DFT results

amorphous InGaZnO4, O atom (bonded to 2 In and 1 Zn; 2.97 Å from the defect) at an O vacancy (charge 0; the missing O was bonded to 1 Ga and 3 Zn; nearest metals Zn at 1.7 Å, Zn at 1.8 Å, Ga at 1.8 Å, Zn at 2.6 Å and In at 3.4 Å) | HSE06 on r2SCAN geometries (remark: such values missed their lab check; a learned potential made the glass) | electric quadrupole coupling constant C_Q of the O-17 nucleus: 5.81 MHz